{"formula": "Pt4CoNi", "sg": "P4/mmm", "case": "1 + 1 superlattice", "xc": "PBEsol+DMFT", "calculated bandgap [eV]": 0.0}
{"formula": "WMoBa₂O₈", "sg": "I4̄, No. 82", "case": "1:1 superlattice", "xc": "HSE12s", "calculated bandgap [eV]": 5.9}
{"formula": "yttrium disilicide", "sg": "P6/mmm, No. 191", "experiment": "YSi2 (phase not stated): band gap = 0 eV (metallic, no gap)", "xc": "DFT-LDA", "calculated bandgap [eV]": 0.0}
{"formula": "Cd₂K₂TlRbO₄", "sg": "P4mm, No. 99", "case": "1:1 superlattice", "xc": "HSE03", "calculated bandgap [eV]": 1.4}
{"formula": "InRu₂W", "sg": "Fm3̄m, No. 225", "xc": "HSE12s", "calculated bandgap [eV]": 0.0}
{"formula": "AgCuP₂N₄", "sg": "P222₁, No. 17", "case": "2:2 superlattice", "xc": "DFT (PBEsol)", "calculated bandgap [eV]": 1.7}
{"formula": "IrAgBa₂S₄", "sg": "Amm2, No. 38", "case": "2:2 superlattice", "xc": "DFT (r2SCAN)", "calculated bandgap [eV]": 0.0}
{"formula": "GaNbZr", "sg": "P4/nmm, No. 129", "xc": "PBEsol+SOC", "calculated bandgap [eV]": 0.0}
{"formula": "Co₄Mn₂SiGe", "sg": "P4/nmm, No. 129", "case": "2:2 superlattice", "xc": "DFT (PBEsol)", "calculated bandgap [eV]": 0.0}
{"formula": "Ga₃Al₃N₃P₂As", "sg": "P1, No. 1", "case": "2:2 superlattice", "xc": "DFT (r2SCAN)", "remark": "doubtful: the gap is so narrow that the bands may be crossed or inverted", "calculated bandgap [eV]": 0.1}
{"formula": "cadmium bromide", "case": "freestanding sheet, bilayer, 0° twist, Br over deeper-lying Br", "xc": "DFT-LDA", "calculated bandgap [eV]": 3.0}
{"formula": "Sb₂SSe₂", "case": "freestanding sheet", "xc": "HSE03", "calculated bandgap [eV]": 0.9}
{"formula": "TaZrSiGe₃", "sg": "Pmm2, No. 25", "case": "2:2 superlattice", "xc": "DFT (PBEsol)", "calculated bandgap [eV]": 0.0}
{"formula": "GaAlIn₂Se₆", "sg": "R3m, No. 160", "case": "2:2 superlattice", "xc": "HSE06+D3(BJ)", "remark": "doubtful: differences from other cells or methods may come from unequal k-meshes, smearings or other settings", "calculated bandgap [eV]": 1.4}
{"formula": "Cu₄AgCo", "sg": "C2/m, No. 12", "case": "2:2 superlattice", "xc": "HISS", "calculated bandgap [eV]": 0.0}
{"formula": "B19 AuTi", "xc": "HISS", "calculated bandgap [eV]": 0.0}
{"formula": "AlMnB", "sg": "C2/m, No. 12", "xc": "hybrid DFT (HSE06)", "calculated bandgap [eV]": 0.7}
{"formula": "ZrSnSe2S2", "sg": "P-4", "case": "2 + 2 superlattice", "xc": "DFT (PBEsol)", "calculated bandgap [eV]": 1.0}
{"formula": "Ga₃In₃P₄As₂", "sg": "C222, No. 21", "case": "1:1 superlattice", "xc": "GW (G0W0 from r²SCAN)", "calculated bandgap [eV]": 1.4}
{"formula": "fluorite-type platinum dialuminide", "experiment": "band gap = 0 eV (a metal, no gap)", "xc": "DFT (PBEsol)", "calculated bandgap [eV]": 0.0}
{"formula": "Cr2TiSe4", "sg": "C2/m", "xc": "vdW-DF2", "calculated bandgap [eV]": 0.0}
{"formula": "ordered ZnS₀.₅Se₀.₅", "sg": "I4̄2d, No. 122", "xc": "hybrid DFT (HSE06)", "calculated bandgap [eV]": 2.8}
{"formula": "nickel(II) telluride", "case": "freestanding sheet", "xc": "r²SCAN+D3(BJ)", "calculated bandgap [eV]": 0.0}
{"formula": "RuFeSi₄", "sg": "P4/mmm, No. 123", "case": "1:1 superlattice", "xc": "rMS-RPBEl", "calculated bandgap [eV]": 0.0}